Calculated properties

HSE06 predicts that Cs4 O4 Rh1(100) in I4/m (d_slab = 17.2 Å) (remark: not the ground state) has a specific surface energy of 0.29 J/m².